| Crystal | Space group | Case | Theory | Electron band mass [m₀] |
|---|---|---|---|---|
| PtN2 | Pa-3 | +0.8% biaxial strain in the (001) plane | r2SCAN+D3(BJ)+SOC | 0.41 |